formula	space group	method	density [g/cc]
MnCrTiO₆	P4₂nm, No. 102	r2SCAN+U	4.75
CaCuSn2	P21/m	r²SCAN	5.92